According to Stillinger-Weber (force field), Cd2 S1 Se2 Zn1 in I-4m2 has an elastic constant C44 of 34.86 GPa, a Poisson's ratio (Hill average) of 0.267, a longitudinal speed of sound in a polycrystal of 4.423 km/s, a transverse speed of sound in a polycrystal of 2.492 km/s and an elastic Debye temperature of 282.2 K. At the PBEsol level, ordered Mg<sub>0.25</sub>Zn<sub>0.75</sub>O in Amm2 (ε_[010] = -1.2%, uniaxial) shows a volume of 12 Å³/atom. At the EAM (force field) level, Mo2 Ni9 Ti1 in R3m (ε_[0001] = -1%, uniaxial) shows an energy relative to the unstrained cell of 0.952 meV/atom and a uniaxial stress, positive in tension of -2.545 GPa. According to PET-OMAD-S+D3(BJ) (machine-learned potential), Al3PAsSb in P3m1 has a bulk modulus of 69 GPa. At the rev-vdW-DF2 level, CdI2-type HfTe<sub>2</sub> shows a bulk modulus of 29 GPa. According to LDA, C1 Ge3 in P3m1 (-2.4% [11-20] uniaxial strain, lateral dimensions fixed) has a density of states within about 0.2 eV of the Fermi level of 0.165 states/eV per atom. At the non-SCC DFTB (tight binding) level, fluorite-type SiO<sub>2</sub> shows an energy relative to the C2/c structure of 1592 meV/atom. According to PBE+D3(BJ), As1 Bi1 Cl1 Cu1 in P3m1 has a lattice constant a of 3.885 Å, a lattice constant c of 8.173 Å, a density of 5.953 g/cm³ and a mean distance to the nearest neighbour of 2.445 Å. At the PBE level, Fe3 Li3 Nb1 O8 in R-3m (remark: doubtful) shows a density of states within about 0.4 eV of the Fermi level of 0.329 states/eV per atom and a spin polarisation near the Fermi level of -76.27 %. At the r²SCAN level, C1 Hf7 N6 in R-3m (under biaxial strain of +2% in the (0001) plane) shows a strain normal to the (0001) plane of -1.508 %. At the PBEsol level, CoNiB in Ima2 (+0.8% biaxial strain in the (001) plane) shows a net moment of 0.1 μB/atom. According to PBEsol, Nb1 O6 Ru1 Sr2 in C2/m has a shortest distance from Sr to its first shell of neighbours of 2.584 Å and a longest distance from Sr to its first shell of neighbours of 3.033 Å.